Simulation summary

With r2SCAN+rVV10, we obtain for substitutional cesium on the barium site (Cs_Ba) in monoclinic Ba₂LaTaO₆ [C2/m] (1 of 8 replaced) a net spin magnetisation per cell of 0.991 μB and a largest single-site spin moment (m_max) of 0.063 μB.
With LDA (VWN), we obtain for substitutional indium on the lead site (In_Pb) (site 1 of 2) in rhombohedral LiScPb₂O₆ [R3] (25% In doping) a net spin magnetisation per cell of 1 μB and a largest single-site spin moment (m_max) of 0.221 μB.
Calculations on a neutral aluminum vacancy defect (v_Al) (site 1 of 3) in monoclinic Ga₃Al₃N₂P₄ [Pm] (supercell of 24 atoms) with WC (remark: doubtful: the moment doesn't fit the electron count, so bands are partly filled on this k-mesh) yield a net spin magnetisation per cell of 1.541 μB and a largest single-site spin moment (m_max) of 0.147 μB.
Calculations on substitutional strontium on the bismuth site (Sr_Bi) in hexagonal Bi₂Ge₃O₉ [P6₃/m] (1 of 4 replaced) with r²SCAN yield a net spin magnetisation per cell of 0.999 μB and a largest single-site spin moment (m_max) of 0.177 μB.
With PBEsol, we obtain for Ti substituting for V in SrAgVO4 [P21/m] (1 in 4) a net spin magnetisation per cell of 1 μB and a largest single-site spin moment (m_max) of 0.229 μB.
With r²SCAN, we obtain for a neutral Al vacancy in Gd3AlO6 [Cmc21] (40-atom cell) a net spin magnetisation per cell of 83 μB and a largest single-site spin moment (m_max) of 6.742 μB.
Calculations on substitutional bismuth on the sulfur site (Bi_S) in hexagonal KLiS [P6₃/mmc] (1 of 8 replaced) with PBEsol+SOC (remark: doubtful: the moment doesn't fit the electron count, so bands are partly filled on this k-mesh) yield a net spin magnetisation per cell of 0.537 μB, a largest single-site spin moment (m_max) of 0.169 μB and a magnitude of the largest atomic orbital magnetic moment of 0.091 μB.
With r²SCAN, we obtain for a neutral phosphorus vacancy defect (v_P) in orthorhombic Cs₂GeP₂ [Ibam] (supercell of 30 atoms) a net spin magnetisation per cell of 1 μB and a largest single-site spin moment (m_max) of 0.163 μB.
With r²SCAN, we obtain for substitutional gallium on the iron site (Ga_Fe) in orthorhombic Li₂FeBr₄ [Cmmm] (1 of 4 replaced) (remark: doubtful: the cell isn't fully relaxed) a net spin magnetisation per cell of 13 μB and a largest single-site spin moment (m_max) of 3.652 μB.
With r²SCAN, we obtain for Mn substituting for Zn (site 1 of 2) in Mg2CdZn2O5 [Imm2] (1 in 10) a net spin magnetisation per cell of 5 μB and a largest single-site spin moment (m_max) of 4.151 μB.
Calculations on substitutional manganese on the silicon site (Mn_Si) (site 2 of 4) in 8H-SiC (12.5% Mn doping) with r2SCAN+SOC yield a net spin magnetisation per cell of 2.948 μB, a largest single-site spin moment (m_max) of 2.977 μB and a magnitude of the largest atomic orbital magnetic moment of 0.003 μB.
Calculations on a neutral indium vacancy defect (v_In) (site 4 of 5) in trigonal In₅AlN₆ [P3m1] (supercell of 36 atoms) with r²SCAN yield a net spin magnetisation per cell of 3 μB and a largest single-site spin moment (m_max) of 0.582 μB.
With HSE06, we obtain for Hf substituting for Al in AlN [F-43m] (6.25% Hf) (remark: doubtful) a net spin magnetisation per cell of 0.000 μB and a largest single-site spin moment (m_max) of 0.000 μB.
With rMS-RPBEl, we obtain for a neutral vanadium antisite on the zinc site in monoclinic Zn₂V₃O₈ [C2/m] (supercell of 26 atoms) a net spin magnetisation per cell of 8.999 μB and a largest single-site spin moment (m_max) of 1.387 μB.
Calculations on a neutral lithium interstitial (Liᵢ) in scheelite-type LuPO₄ (supercell of 24 atoms) with PBEsol yield a net spin magnetisation per cell of 1 μB and a largest single-site spin moment (m_max) of 0.118 μB.
Calculations on W substituting for Cu in delafossite CuInO2 [R-3m] (1 in 7) with vdW-DF-cx+U (remark: doubtful) yield a net spin magnetisation per cell of 1.002 μB.
With WC, we obtain for substitutional zinc on the aluminum site (Zn_Al) (6-fold site) in monoclinic MgGaAlO₄ [Cm] (1 of 8 replaced) a net spin magnetisation per cell of 1 μB and a largest single-site spin moment (m_max) of 0.237 μB.
Calculations on a neutral indium vacancy defect (v_In) (next to 1 Ga, 1 S and 2 Se) in monoclinic In₃GaSe₂S₂ [Cm] (supercell of 24 atoms) with r2SCAN+D3(BJ) yield a net spin magnetisation per cell of 1 μB and a largest single-site spin moment (m_max) of 0.170 μB.
Calculations on Ag substituting for Cd in Cd2SnO4 [Pbam] (1 in 8) with r2SCAN+D3(BJ) yield a net spin magnetisation per cell of 1 μB and a largest single-site spin moment (m_max) of 0.424 μB.
Calculations on substitutional indium on the manganese site (In_Mn) in monoclinic ScMnF₅ [C2/c] (1 of 4 replaced) with LDA yield a net spin magnetisation per cell of 16 μB and a largest single-site spin moment (m_max) of 4.862 μB.
Calculations on P substituting for S in Mg3S2Se [Immm] (1 in 18) with LDA yield a net spin magnetisation per cell of 1 μB and a largest single-site spin moment (m_max) of 0.465 μB.
With mTASK, we obtain for substitutional ruthenium on the rhodium site (Ru_Rh) in rhombohedral InRhF₆ [R3̄] (1 of 4 replaced) a net spin magnetisation per cell of 1 μB and a largest single-site spin moment (m_max) of 0.931 μB.
With r2SCAN+D3(BJ)-ATM, we obtain for As substituting for Se in KGaSe2 [C2/c] (1 in 16) a net spin magnetisation per cell of 1 μB and a largest single-site spin moment (m_max) of 0.416 μB.
Calculations on a neutral cadmium vacancy defect (v_Cd) in monoclinic Cs₂CaCd₂S₄ [C2/m] (supercell of 36 atoms) with DD-PBE0 (remark: doubtful) yield a net spin magnetisation per cell of 2 μB.